Computed values

loss of Cl⁻ from AsFCl on gas-phase electron attachment to leave neutral AsF
functional: PBE0-D3(BJ)//ωB97X-D3(BJ)
remark: not checked against measurements
thermochemical threshold energy at 0 K: -0.17 eV

gas-phase electron-impact dissociative ionization e + CoF₂(NH₂) → CoF(NH₂)⁺ + F + 2e
functional: ωB97M-V//ωB97X-D3(BJ)
remark: not checked against measurements; a ground state's spin is unsure
thermochemical threshold energy at 0 K: 12.59 eV